DFT results

Na$_3$LiS$_6$ (space group Cm) was studied in rSCAN (remark: doubtful: it includes the strain energy of another functional's geometry), where its energy of mixing from Na2S3 and Li2S3 in the Cmc21 structure equals 11.76 meV/atom.